First-principles data

formula	symmetry	case	method	result
Li₄CaMgSi₂	#160	(0001) in-plane biaxial strain of +2%	DFT (r2SCAN)	calculated smallest direct gap 0.800 eV
In₄Al₂P₃As₃	#25	-	DFT-PBEsol	formation energy -0.28 eV/atom
Cu₂SnS₃	#9	(001) in-plane biaxial strain of +1.2%	DFT (r2SCAN)	longest distance from Cu to its first shell of neighbours 2.349 Å; strain normal to the (001) plane -0.863 %
anatase TiO2	I41/amd	-	DFT-PBE	energy relative to the Pnma structure -9.87 meV/atom